First-principles data

KBr3 [R-3m], (11-20) surface, 10.6 Å film / DFT-LDA (remark: doubtful: it includes the strain energy of another functional's geometry) / E_surf 0.10 J/m^2
TaNb2Ir intermetallic [P4_2/mmc, no. 131], neutral Ir antisite on the Ta site, 32-atom cell, from the pure elements / DFT (PBEsol) / defect formation enthalpy ΔH_f -0.06 eV
TiPdSi [Pnma], Ge substituting for Si, 1 in 8 / r2SCAN meta-GGA / a 6.345 angstrom / unit-cell parameter b 3.778 angstrom / unit cell dimension c 7.406 angstrom / average of the 9 shortest interatomic distances from the doping site 2.614 angstrom / volume change per atom 0.657 %
CaZnSbH [R3m, no. 160] / r2SCAN meta-GGA / a 4.326 angstrom / unit cell dimension c 15.79 angstrom
chromium tantalum niobium carbide Cr2TaNbC4 [R-3m, no. 166] / r2SCAN+rVV10 / near-Fermi-level density of states (DOS, window half-width ≈ 0.2 eV) 0.368 states/eV per atom / near-E_F spin polarization 32.78 % / highest spin moment of any atom 2.251 Bohr magnetons
cesium palladium sulfide Cs2PdS2 [Immm, no. 71], (010) facet, 7.4 Å film / HSE12s / E_vac − E_CBM 1.99 eV
CoCu3In6 intermetallic [P3m1, no. 156], neutral Cu interstitial, 30-atom cell / DFT (PBEsol) / near-Fermi-level density of states (DOS, window half-width ≈ 0.4 eV) 0.329 states/eV per atom
Ga2S2Te [I41md], Hf substituting for Ga, 1 in 16 / r2SCAN meta-GGA / substitution energy E_sub 0.01 eV